Computed values

V_In + H near the interface of a-HfO2 on a-In2O3, at a depth of 3.0 Å in amorphous In2O3 from interface 1 by hybrid DFT (HSE06) (remark: one site in one model) → total spin magnetic moment (q = 0) 2 μ_B, nearest-neighbor distance of the H atom, to O, charge state 0 0.981 angstrom, IAO atomic charge of H for the defect in charge state 0 0.37 e, Hirshfeld spin moment of the O atom carrying the most spin, charge state 0 0.91 μ_B
extra O atom at an interstitial site near the amorphous Al2O3/amorphous InGaZn4O7 interface, distance to interface 2 = 2.5 Å, in a-InGaZn4O7, CN(In) = 3 at q = 0, CN(In) = 3 at q = -2 by hybrid DFT (HSE06) (remark: one site in one model; the defect moves or rebonds away from this site) → total spin magnetic moment (q = 0) 0.00 μ_B, nearest-neighbor distance of the O atom, to In, charge state 0 2.06 angstrom, IAO atomic charge of O for the defect in charge state 0 -0.89 e
titanium atom replacing zirconium in a free-standing 1T-ZrS2 monolayer by hybrid DFT (HSE06) (remark: such sites, shapes and spins missed their lab check) → net spin polarization N_↑ − N_↓ in the +2 charge state 0.0 μ_B, nearest-neighbour Ti–S distance in charge state +2 2.25 angstrom, Bader charge of Ti for the defect in charge state +2 1.88 e, net spin polarization N_↑ − N_↓ in the 0 charge state 0.0 μ_B, nearest-neighbour Ti–S distance in charge state 0 2.45 angstrom, Bader charge of Ti for the defect in charge state 0 1.96 e
an extra Na atom in hydrogenated amorphous silicon, with 10% H, charge +1, mean over cells' lowest sites by DFT (r2SCAN) (remark: a learned potential made the glass) → total spin moment M_tot 0 μ_B
a Si vacancy near the interface of SiO2 on Si(001) under 1.5% biaxial compression, 7.7 Å into the Si from interface 1, at a site bonded to 4 Si by hybrid DFT (HSE06) (remark: one site in one model) → total spin magnetic moment (q = -2) 0.00 μ_B, shortest Si···Si separation across the vacancy, charge state -2 2.56 angstrom
H interstitial near the SiO2/4H-SiC(1-100) interface, 2.0 Å into the 4H-SiC from interface 1, bonded to 1 C + 1 Si at charge +1, bonded to 1 C at charge -1 by hybrid DFT (HSE06) (remark: one site in one model) → total spin magnetic moment (q = +1) 0.00 μ_B, nearest-neighbor distance of the H atom, to C, charge state +1 1.102 angstrom, IAO atomic charge of H for the defect in charge state +1 0.10 e
Rh substituting for Mo in free-standing monolayer 2H-MoSe2 by hybrid DFT (HSE06) (remark: such sites, shapes and spins missed their lab check) → net spin polarization N_↑ − N_↓ in the +2 charge state 1 μ_B, nearest-neighbour Rh–Se distance in charge state +2 2.44 angstrom, Bader charge of Rh for the defect in charge state +2 0.07 e, nearest-neighbour Rh–Se distance in charge state +1 2.42 angstrom, Bader charge of Rh for the defect in charge state +1 0.07 e, nearest-neighbour Rh–Se distance in charge state 0 2.43 angstrom
near-interface V_O at the 4H-SiC(0001)/Al2O3 interface, 2.2 Å deep in a-Al2O3 on C-face 4H-SiC (000-1), interface 2, 3 Al neighbours by hybrid DFT (HSE06) (remark: one site in one model) → total spin magnetic moment (q = 0) 0.00 μ_B, shortest Al···Al separation across the vacancy, charge state 0 2.71 angstrom
V_O–2H complex near the a-Al2O3/bixbyite In2O3(001) interface, at a depth of 5.2 Å in amorphous Al2O3 from interface 1 by hybrid DFT (HSE06) (remark: one site in one model; the passivant doesn't stay bonded at the defect) → total spin magnetic moment (q = +4) 0.00 μ_B
single Ar atom on freestanding 1L h-BN with one V_B defect, TS geometry for crossing the membrane by rev-vdW-DF2 on r2SCAN+rVV10 geometries → net spin magnetic moment μs 1 μ_B, size of the largest atomic moment that opposes the main one (in its PAW sphere) 0.48 μB, size of the largest atomic moment (in its PAW sphere) 0.54 μB
Ta_Mo in freestanding 1L MoS2 (2H phase, biaxial strain ε = +2%) by hybrid DFT (HSE06) (remark: such sites, shapes and spins missed their lab check) → net spin polarization N_↑ − N_↓ in the -1 charge state 0.0 μ_B, nearest-neighbour Ta–S distance in charge state -1 2.45 angstrom, Bader charge of Ta for the defect in charge state -1 1.91 e
CH on P's site in free-standing monolayer phosphorene by hybrid DFT (HSE06) (remark: such sites, shapes and spins missed their lab check) → net spin polarization N_↑ − N_↓ in the 0 charge state 0.0 μ_B
Ag substituting for Se in free-standing monolayer 2H-WSe2 by hybrid DFT (HSE06) (remark: such sites, shapes and spins missed their lab check) → net spin polarization N_↑ − N_↓ in the -1 charge state 2 μ_B, nearest-neighbour Ag–W distance in charge state -1 2.83 angstrom, Bader charge of Ag for the defect in charge state -1 0.03 e
Ge on Sn's site beside a vacancy of S in free-standing monolayer 1T-SnS2 by hybrid DFT (HSE06) (remark: such sites, shapes and spins missed their lab check) → net spin polarization N_↑ − N_↓ in the -2 charge state 0.0 μ_B, nearest-neighbour Ge–S distance in charge state -2 2.21 angstrom, Bader charge of Ge for the defect in charge state -2 1.47 e
interstitial hydrogen near the interface of a HfO2/SiO2 stack on Si0.75Ge0.25(001) strained to the Si lattice, 1.0 Å into the Si0.75Ge0.25 from interface 1, the upper (001) face of Si0.75Ge0.25 against SiO2, bonded to 2 Si at charge +1, bonded to 1 Si at charge -1 by hybrid DFT (HSE06) (remark: one site in one model) → total spin magnetic moment (q = +1) 0.00 μ_B, nearest-neighbor distance of the H atom, to Si, charge state +1 1.578 angstrom, IAO atomic charge of H for the defect in charge state +1 -0.17 e
phosphorus substituting for selenium in a free-standing black-phosphorus-like puckered GeSe monolayer by hybrid DFT (HSE06) (remark: such sites, shapes and spins missed their lab check) → net spin polarization N_↑ − N_↓ in the -1 charge state 0.0 μ_B, nearest-neighbour P–Ge distance in charge state -1 2.38 angstrom, Bader charge of P for the defect in charge state -1 -0.89 e
a Ga dangling bond (backed by three N) with Si in place of the Ga near the interface of SiO2 on the polar faces of GaN, 0.6 Å into the GaN from interface 1, the Ga face, (0001), of GaN against SiO2 by hybrid DFT (HSE06) (remark: one site in one model) → total spin magnetic moment (q = +1) 1 μ_B, nearest-neighbor distance of the Si atom, to N, charge state +1 1.773 angstrom, IAO atomic charge of Si for the defect in charge state +1 1.11 e, Hirshfeld spin moment of the Si atom carrying the most spin, charge state +1 0.57 μ_B
one B atom on free-standing pristine monolayer h-BN, where it lands by rev-vdW-DF2 on r2SCAN+rVV10 geometries → net spin magnetic moment μs 1 μ_B
Au substituting for W in free-standing monolayer 2H-WS2 by hybrid DFT (HSE06) (remark: such sites, shapes and spins missed their lab check) → net spin polarization N_↑ − N_↓ in the -1 charge state 0.0 μ_B, nearest-neighbour Au–S distance in charge state -1 2.38 angstrom, Bader charge of Au for the defect in charge state -1 0.17 e, net spin polarization N_↑ − N_↓ in the -2 charge state 1 μ_B, nearest-neighbour Au–S distance in charge state -2 2.36 angstrom, Bader charge of Au for the defect in charge state -2 0.19 e
extra O atom at an interstitial site near the amorphous HfO2/amorphous InGaZn4O7 interface, 2.8 Å into the amorphous InGaZn4O7 from interface 1, bonded to 1 In + 1 O + 1 Zn at charge +1, bonded to 1 Ga + 3 Zn at charge -2 by hybrid DFT (HSE06) (remark: one site in one model) → total spin magnetic moment (q = +1) 1 μ_B, shortest bond length of the O atom, to O, charge state +1 1.308 angstrom, IAO atomic charge of O for the defect in charge state +1 -0.33 e, Hirshfeld spin moment of the O atom carrying the most spin, charge state +1 0.48 μ_B
missing Si atom close to the HfO2/Si(001) heterointerface, in Si, 3.1 Å from interface 1 (upper Si(001) face in contact with HfO2), site coordinated by 4 Si by hybrid DFT (HSE06) (remark: one site in one model) → total spin magnetic moment (q = +2) 0.00 μ_B, shortest Si···Si separation across the vacancy, charge state +2 2.41 angstrom
extra H atom at an interstitial site near the amorphous SiO2/amorphous InGaZnO4 interface, within amorphous InGaZnO4, 1.0 Å off interface 1, attached to 1 O in charge state q = +1, to 2 Ga in charge state q = -1 by hybrid DFT (HSE06) (remark: one site in one model) → total spin magnetic moment (q = -1) 0.00 μ_B, nearest-neighbor distance of the H atom, to Ga, charge state -1 1.661 angstrom, IAO atomic charge of H for the defect in charge state -1 -0.20 e
missing O atom with 2 H atoms added, near the boundary of amorphous HfO2 on amorphous SiO2, at a depth of 0.3 Å in amorphous HfO2 from interface 1 by hybrid DFT (HSE06) (remark: one site in one model; the passivant doesn't stay bonded at the defect) → total spin magnetic moment (q = +3) 1 μ_B, Hirshfeld spin moment of the Hf atom carrying the most spin, charge state +3 0.42 μ_B
an In vacancy with added H near the interface of amorphous HfO2 on amorphous In3GaZn2O8, 3.2 Å into the amorphous In3GaZn2O8 from interface 1 by hybrid DFT (HSE06) (remark: one site in one model) → total spin magnetic moment (q = -1) 1 μ_B, nearest-neighbor distance of the H atom, to O, charge state -1 0.968 angstrom, IAO atomic charge of H for the defect in charge state -1 0.39 e, Hirshfeld spin moment of the O atom carrying the most spin, charge state -1 0.54 μ_B
OH occupying one Se site in an unsupported 1T-phase SnSe2 monolayer by hybrid DFT (HSE06) (remark: such sites, shapes and spins missed their lab check) → net spin polarization N_↑ − N_↓ in the +1 charge state 0.0 μ_B
near-interface oxygen vacancy in a-HfO2/a-InGaZnO4, d = 4.0 Å from interface 1 into a-InGaZnO4, local coordination 3 × Ga by hybrid DFT (HSE06) (remark: one site in one model) → total spin magnetic moment (q = 0) 0.00 μ_B, shortest Ga···Ga separation across the vacancy, charge state 0 2.53 angstrom
isolated NO molecule on defect-free, free-standing hexagonal bilayer SiO2, in its well within the opening by HSE06-D3(BJ) on r2SCAN+rVV10 geometries → net spin magnetic moment μs 1 μ_B, computed Γ–Γ electronic gap with 84 membrane atoms per supercell 2.73 eV
As dangling bond (backed by one As, one Ga and one In) with added F near the interface of Al2O3 on As-terminated In0.5Ga0.5As(001), 1.3 Å deep in In0.5Ga0.5As, measured from interface 2, its As-terminated (001) bottom face adjoining Al2O3 by hybrid DFT (HSE06) (remark: one site in one model; the passivant doesn't stay bonded at the defect; the defect moves or rebonds away from this site) → total spin magnetic moment (q = -1) 1 μ_B, nearest-neighbor distance of the F atom, to Al, charge state -1 1.705 angstrom, IAO atomic charge of F for the defect in charge state -1 -0.60 e, Hirshfeld spin moment of the As atom carrying the most spin, charge state -1 0.59 μ_B
near-interface oxygen vacancy in a-ZrO2/a-Al2O3, 0.3 Å from interface 2 in a-Al2O3, coordinated by 1 Al and 2 Zr by hybrid DFT (HSE06) (remark: one site in one model) → total spin magnetic moment (q = +1) 1 μ_B, shortest Zr···Zr separation across the vacancy, charge state +1 3.45 angstrom, Hirshfeld spin moment of the Zr atom carrying the most spin, charge state +1 0.33 μ_B
an N vacancy near the interface of pseudomorphic Al0.25Ga0.75N on GaN(0001), 3.5 Å into the Al0.25Ga0.75N from interface 1, the Ga face, (0001), of GaN against Al0.25Ga0.75N, at a site bonded to 1 Al + 3 Ga by hybrid DFT (HSE06) (remark: one site in one model) → total spin magnetic moment (q = 0) 1 μ_B, shortest Ga···Ga separation across the vacancy, charge state 0 2.89 angstrom, Hirshfeld spin moment of the Ga atom carrying the most spin, charge state 0 0.20 μ_B
interstitial H near the interface of pseudomorphic Ge on Si(001), 2.7 Å into the Si from interface 1, bonded to 1 Ge + 1 Si at charge +1, bonded to 1 Si at charge -1 by hybrid DFT (HSE06) (remark: one site in one model) → total spin magnetic moment (q = -1) 0.00 μ_B, nearest-neighbor distance of the H atom, to Si, charge state -1 1.653 angstrom, IAO atomic charge of H for the defect in charge state -1 -0.23 e
Zr substituting for Mo in free-standing monolayer 2H-MoTe2 by hybrid DFT (HSE06) (remark: the spin is unsure; such sites, shapes and spins missed their lab check) → net spin polarization N_↑ − N_↓ in the +1 charge state 3 μ_B, net spin polarization N_↑ − N_↓ in the 0 charge state 2 μ_B